the gas-phase oxidative addition of GeH₄ to Mo(CO)₅ to form MoH(GeH₃)(CO)₅ was studied in ωB97X-D3(BJ) (remark: a species has a lower, rearranged form), where its ΔSr(T = 298 K, P = 1 bar) equals -130.5 J/(mol K) and its ΔZPVE from reactants to products equals 2.1 kJ/mol.

Within ωB97X-D3(BJ), the gas-phase oxidative addition of HBr to Ru(CO)₃ to form RuHBr(CO)₃ is found to have a ΔSr(T = 298 K, P = 1 bar) of -150.3 J/(mol K) and a ΔZPVE from reactants to products of 11.3 kJ/mol.

the abstraction NbI₅(g) + H(g) → NbI₄(g) + HI(g) was studied in ωB97X-D3(BJ), where its ΔSr(T = 298 K, P = 1 bar) equals 43.0 J/(mol K).

Within ωB97X-D3(BJ), the gas-phase transfer of a methyl group from MeCpPtMe3 to AlCl₃, yielding MeCpPtMe2Cl and Al(CH₃)Cl₂ is found to have a ΔSr(T = 298 K, P = 1 bar) of 16.5 J/(mol K).

Within ωB97X-D3(BJ), the gas-phase protolysis TaBr5 + HN(CH3)2 → Ta(N(CH3)2)Br4 + HBr is found to have a ΔSr(T = 298 K, P = 1 bar) of -6.5 J/(mol K) and a ΔZPVE from reactants to products of -12.8 kJ/mol.

the formation of Mo(OH)(SH)Cl₄ from MoOCl₄ and H₂S via gas-phase addition was studied in ωB97X-D3(BJ), where its ΔSr(T = 298 K, P = 1 bar) equals -145.5 J/(mol K) and its ΔZPVE from reactants to products equals 15.0 kJ/mol.

the gas-phase ligand exchange Ir(C2H4)2Cp + Al(CH3)3 → Ir(C2H4)2(CH3) + Al(CH3)2Cp was studied in ωB97X-D3(BJ), where its ΔSr(T = 298 K, P = 1 bar) equals 14.7 J/(mol K).

Within ωB97X-D3(BJ), the gas-phase abstraction SiH3N(CH3)2 + Br → SiH2N(CH3)2 + HBr is found to have a ΔSr(T = 298 K, P = 1 bar) of 23.9 J/(mol K) and a ΔZPVE from reactants to products of -8.9 kJ/mol.

Within ωB97X-D3(BJ), the gas-phase ligand exchange Pt(MeCp)(CH3)3 + SiH(CH3)3 → PtH(MeCp)(CH3)2 + Si(CH3)4 is found to have a ΔSr(T = 298 K, P = 1 bar) of -7.1 J/(mol K) and a ΔZPVE from reactants to products of 0.6 kJ/mol.

Within ωB97X-D3(BJ), the gas-phase protolysis Cu(acac)2 + HN(CH3)2 → Cu(N(CH3)2)(acac) + Hacac (Hacac: acetylacetone (enol), acac: acetylacetonate) is found to have a ΔSr(T = 298 K, P = 1 bar) of 30.0 J/(mol K) and a ΔZPVE from reactants to products of -4.6 kJ/mol.

the gas-phase reaction Ir(C5Me5)(CO)2 → Ir(CO)2 + C5Me5 was studied in PBE0-D3(BJ) (remark: not checked against measurements; spin-orbit coupling is treated only roughly), where its reaction entropy change at 298 K, 1 bar equals 189 J/(mol K).

the gas-phase ligand exchange SiHBr3 + BH3 → SiH2Br2 + BH2Br was studied in ωB97X-D3(BJ), where its ΔSr(T = 298 K, P = 1 bar) equals 19.9 J/(mol K) and its ΔZPVE from reactants to products equals 3.7 kJ/mol.

Within ωB97X-D3(BJ), the gas-phase ligand exchange Ti(N(CH3)2)3Cp + Al(CH3)3 → Ti(N(CH3)2)2(CH3)Cp + Al(N(CH3)2)(CH3)2 is found to have a ΔSr(T = 298 K, P = 1 bar) of -5.4 J/(mol K) and a ΔZPVE from reactants to products of 3.7 kJ/mol.

Within ωB97X-D3(BJ), the gas-phase protolysis Sn(CH3)4 + HCl → Sn(CH3)3Cl + CH4 is found to have a ΔSr(T = 298 K, P = 1 bar) of 3.2 J/(mol K) and a ΔZPVE from reactants to products of 9.2 kJ/mol.

Within ωB97X-D3(BJ), the gas-phase oxidative addition of H₂O to RhCl₃ to form RhH(OH)Cl₃ (remark: a ground state's spin is unsure; a species has a lower, rearranged form) is found to have a ΔSr(T = 298 K, P = 1 bar) of -135.6 J/(mol K) and a ΔZPVE from reactants to products of 1.5 kJ/mol.

Within ωB97X-D3(BJ), the gas-phase formation of Ga(C₂H₅)F₂ and Zn(C₂H₅)F from GaF₃ and Zn(C₂H₅)₂ via ligand exchange is found to have a ΔSr(T = 298 K, P = 1 bar) of 8.3 J/(mol K).

Within ωB97X-D3(BJ), the gas-phase formation of MoO₂ClF and TiCl₃F from MoO₂F₂ and TiCl₄ via ligand exchange is found to have a ΔSr(T = 298 K, P = 1 bar) of 18.3 J/(mol K) and a ΔZPVE from reactants to products of 0.1 kJ/mol.

the formation of Mo(SiBrF₂)Br₃ from MoBr₄ and SiF₂ via gas-phase insertion was studied in ωB97X-D3(BJ), where its ΔSr(T = 298 K, P = 1 bar) equals -158.6 J/(mol K) and its ΔZPVE from reactants to products equals 7.5 kJ/mol.

the gas-phase reaction PtH₂F₄ + H₂ → PtH₃F₃ + HF was studied in ωB97X-D3(BJ) (remark: a species has a lower, rearranged form), where its ΔSr(T = 298 K, P = 1 bar) equals 35.4 J/(mol K) and its ΔZPVE from reactants to products equals 8.3 kJ/mol.

the gas-phase reaction TaCl₄F + HF → TaCl₃F₂ + HCl was studied in ωB97X-D3(BJ), where its ΔSr(T = 298 K, P = 1 bar) equals -1.8 J/(mol K) and its ΔZPVE from reactants to products equals -4.3 kJ/mol.

Within ωB97X-D3(BJ), the gas-phase formation of SnH₃(CH₃) and AlH₂(CH₃) from SnH₂(CH₃)₂ and AlH₃ via ligand exchange is found to have a ΔSr(T = 298 K, P = 1 bar) of 17.1 J/(mol K) and a ΔZPVE from reactants to products of -0.1 kJ/mol.

the gas-phase abstraction Si(CH3)3(N(CH3)2) + F → Si(CH3)3(N(CH2)(CH3)) + HF was studied in ωB97X-D3(BJ), where its ΔSr(T = 298 K, P = 1 bar) equals 25.4 J/(mol K) and its ΔZPVE from reactants to products equals -11.5 kJ/mol.

gas-phase abstraction from Hf(CH₃O)₄ by NH₂ to form Hf(CH₃O)₃(HCHO) and NH₃ was studied in ωB97X-D3(BJ), where its ΔSr(T = 298 K, P = 1 bar) equals 35.2 J/(mol K) and its ΔZPVE from reactants to products equals 1.5 kJ/mol.

the gas-phase ligand exchange Ru(C2H5)Cp(CO)2 + BCl3 → RuCpCl(CO)2 + BCl2CH2CH3 was studied in ωB97X-D3(BJ), where its ΔSr(T = 298 K, P = 1 bar) equals 19.3 J/(mol K) and its ΔZPVE from reactants to products equals -0.4 kJ/mol.